First-principles data

compound & space group & case & method & result & experimental value \\
\hline
B1 YN & - & - & DFT-HSE06 & a 4.882 Å; D$_{calc}$ 5.876 g/cm3; mean nearest-neighbour (NN) spacing 2.441 Å; minimum first-shell coordination distance d$_{min}$ of N 2.441 Å; d$_{max}$ from N to its first coordination shell 2.441 Å & a = 4.877 Å (NaCl type, 296 K), density = 5.89 g/cm³ (X-ray density) \\
Mo$_4$HfTa & P-3m1, #164 & lattice fixed to that of TaNbMo$_4$ & optB88-vdW & density of states within about 0.2 eV of the Fermi energy 0.702 states/eV per atom & - \\
Li$_3$As & Pm-3n, #223 & - & WC & calculated electronic band gap 0.9 eV & - \\
La$_2$BaSe$_3$ & P-3m1, #164 & [11-20], [0001] shear strain component = +1.2% & DFT-HSE06 & density of states within about 0.2 eV of the Fermi energy 0.313 states/eV per atom; E(ε) − E(0) 0.646 meV atom⁻¹; shear stress component 0.567 GPa & - \\